FNPbSr (space group R3m) | SevenNet-0 (machine-learned potential) (remark: doubtful: it relaxed to a cell whose proportions differ from the given one's by over 8%) | mean atomic volume: 23 Å³ per atom
Ba2O9SrTi3 (space group P3m1), +1.5% isotropic strain within the (001) plane | PBE (remark: doubtful: the cells may differ in a second way, such as a distortion that only some of them made, so their differences needn't come from the stated change) | mean atomic volume: 13 Å³ per atom
ZrVGe4 (space group F222) | SevenNet-0 (machine-learned potential) | mean atomic volume: 17 Å³ per atom
AlAs4GaIn2 (space group Pmm2), +3.6% isotropic strain within the (010) plane | CHGNet 0.3.0 (machine-learned potential) | mean atomic volume: 27 Å³ per atom